## rhombohedral AlCo$_{3}$Sc$_{2}$ (space group R-3m), neutral boron interstitial (B$_\text{i}$), 24-site supercell, all Δμ = 0 relative to the elemental phases
DFT-HSE06 results
remark: doubtful: it includes the strain energy of another functional's geometry
formation energy E$_{f}$: -0.57 eV

## Sc4HfNi5 (space group P4/mmm)
SOGGA results
density of electronic states g(E) within roughly 0.2 eV on either side of the Fermi level: 0.753 states/eV per atom

## cubic PdLaSi (space group P2$_{1}$3)
DFT-PBEsol results
enthalpy of formation: -0.92 eV/atom

## orthorhombic TiSc$_{3}$N$_{4}$ (space group Cmmm), hydrogen substituting for nitrogen (H$_\text{N}$) (next to 5 Sc and 1 Ti), site fraction 1/16
DFT-HSE06 results
density of electronic states g(E) within roughly 0.4 eV on either side of the Fermi level: 0.185 states/eV per atom

## (1 1 0)-oriented cubic InTi$_{3}$ surface (space group Fm-3m), film 9.3 angstroms in thickness
PBEsol+DMFT results
largest persistent d-electron local moment in the paramagnet: 0.890 Bohr magnetons
max. instantaneous d moment: 1.861 Bohr magnetons

## Ta4Mo2RuCo (space group R-3m)
DFT-PBEsol results
density of electronic states g(E) within roughly 0.4 eV on either side of the Fermi level: 0.516 states/eV per atom
spin polarization near E$_{F}$: 26.00 %
max. atomic spin moment m$_{s}$: 1.051 Bohr magnetons

## orthorhombic Ga$_{7}$AsSb$_{6}$ (space group Imm2), tellurium substituting for antimony (Te$_\text{Sb}$) (site 3 of 3), site fraction 1/12
DFT-HSE06 results
remark: doubtful
ΔE$_{sub}$: 0.55 eV

## Sc3GeN (space group P4/mbm)
PET-MAD-S 1.6 (machine-learned potential) results
isotropic shear modulus μ (Hill approximation): 62.10 GPa
Young's modulus (Voigt–Reuss–Hill average): 157.7 GPa
c$_{11}$: 205.5 GPa
c$_{12}$: 67.70 GPa
c$_{13}$: 77.03 GPa
c$_{33}$: 172.6 GPa

## tetragonal Al$_{2}$NiO$_{4}$ (space group I4$_{1}$/amd), carbon substituting for nickel (C$_\text{Ni}$), site fraction 1/4
PBEsol+DMFT results
largest persistent d-electron local moment in the paramagnet: 1.920 Bohr magnetons
max. instantaneous d moment: 1.944 Bohr magnetons

## MnIr2Ni6 (space group P-1), (001) surface, 10.8 Å film
r²SCAN+rVV10 results
remark: not the ground state
density of electronic states g(E) within roughly 0.2 eV on either side of the Fermi level: 0.869 states/eV per atom
spin polarization near E$_{F}$: -38.17 %
max. atomic spin moment m$_{s}$: 3.497 Bohr magnetons

## scheelite VLuO$_{4}$, tantalum substituting for lutetium (Ta$_\text{Lu}$), site fraction 1/4
DFT-PBEsol results
unit cell dimension c: 10.65 angstrom
⟨d$_{NN}$⟩ (dopant site, 8-fold coordination): 2.112 angstrom
relative variation of the volume per atom: -4.823 %

## SrMg2As2 (space group P-3m1), (11-20) surface, 17.6 Å film
HISS results
electron affinity (EA): 2.57 eV

## MoWTe$_{4}$, chromium substituting for tungsten (Cr$_\text{W}$) in a sheet, site fraction 1/6
vdW-DF3-opt2 results
VBM depth below vacuum: 5.06 eV

## Sc3Rh2PdGa3 (space group P-62m)
PET-OMat-S (machine-learned potential) results
bulk modulus K: 110 GPa

## (1 1 0)-oriented tetragonal Co$_{4}$Mn surface (space group I4/m), film 3.9 angstroms in thickness
DFT-r2SCAN results
average nearest-neighbor distance: 2.321 angstrom
film thickness measured between the outermost atomic centers: 2.635 angstrom
shortest interatomic distance: 2.280 angstrom

## beta-Si$_{3}$N$_{4}$ (space group P6$_{3}$/m), lithium substituting for silicon (Li$_\text{Si}$), site fraction 1/18
PBE0 results
calculated largest E$_{g}$ near the Fermi energy: 3.839 eV
total spin magnetic moment of the cell: 3 Bohr magnetons
max. atomic spin moment m$_{s}$: 0.525 Bohr magnetons
experimental value: undoped Si3N4 (amorphous): band gap 4.8 eV (photoelectron spectroscopy)

## orthorhombic GaAuS$_{2}$ (space group Ibam)
revTPSS results
remark: doubtful: it includes the strain energy of another functional's geometry
enthalpy of formation: -0.39 eV/atom

## (1 0 1)-oriented tetragonal ZnRh$_{3}$Cr$_{2}$ surface (space group P4/mmm), film 11.3 angstroms in thickness
vdW-DF-C09 results
remark: doubtful
work function: 4.26 eV

## LaRhGe2 (space group Cmcm), (001) surface, 6.5 Å film
vdW-DF2 results
remark: doubtful: it includes the strain energy of another functional's geometry
surface energy per unit area: 0.71 J m⁻²

## (11-20)-oriented rhombohedral Y$_{2}$PTe surface (space group R-3m), film 4.1 angstroms in thickness
DFT-r2SCAN results
surface energy per unit area: 1.03 J m⁻²

## tetragonal ZnMgSe$_{2}$ (space group I-42d), silver substituting for magnesium (Ag$_\text{Mg}$), site fraction 1/8
DD-RSH-CAM results
calculated largest E$_{g}$ near the Fermi energy: 2.293 eV
calculated HOMO-LUMO gap: 0.000 eV
total spin magnetic moment of the cell: 1 Bohr magnetons
max. atomic spin moment m$_{s}$: 0.148 Bohr magnetons

## Ba3Gd4O9 (space group R3), neutral Gd vacancy (site 1 of 4), 32-atom cell
DFT-r2SCAN results
total spin magnetic moment of the cell: 46 Bohr magnetons
max. atomic spin moment m$_{s}$: 6.905 Bohr magnetons

## orthorhombic Ga$_{4}$P$_{3}$Sb (space group Amm2), germanium substituting for phosphorus (Ge$_\text{P}$) (site 1 of 2), 16.7% Ge doping
DFT-r2SCAN results
calculated HOMO-LUMO gap: 0.000 eV

## cubic LuLiRb$_{2}$Cl$_{6}$ (space group Fm-3m), selenium substituting for chlorine (Se$_\text{Cl}$), 8.33% Se doping
DFT-HSE06 results
total spin magnetic moment of the cell: 1 Bohr magnetons
max. atomic spin moment m$_{s}$: 0.520 Bohr magnetons